Computed values

| Compound | Space group | Theory | Remark | E_f [eV atom⁻¹] |
|---|---|---|---|---|
| SiTi3N2 | Amm2 | r2SCAN | - | -1.12 |
| Ru4TiAl3 | Im-3m | PBEsol | - | -0.69 |
| CoIr2Al3 | P-3m1 | LAK | doubtful: it includes the strain energy of another functional's geometry | -0.88 |
| BeZnS2 | P3m1 | MS2 | doubtful: it includes the strain energy of another functional's geometry | -0.97 |
| CdZnS2 | R3m | PBEsol | - | -0.69 |
| AuPd2In | P-3m1 | LDA | - | -0.22 |
| LiAlGe | I41md | PBEsol | - | -0.03 |
| TiTaAl2 | I4/mmm | PBE | - | -0.33 |
| TiTaW2 | P4mm | AM05 | - | -0.01 |
| MoW2 | Immm | PET-OMat-S (machine-learned potential) | - | 0.37 |
| Ru3OsAl4 | Im-3m | PBEsol | - | -0.57 |
| NiCuAl3 | P3m1 | PET-OMat-S (machine-learned potential) | - | -0.43 |
| Cu3Rh | Pm-3m | PBE | - | 0.05 |
| Hf2NbC2N | I4mm | rev-vdW-DF2 | doubtful: it includes the strain energy of another functional's geometry | -1.29 |
| NaPCO | R3m | SevenNet-l3i5 (machine-learned potential) | - | -0.49 |
| NbSiC2 | R3m | r2SCAN | - | 0.02 |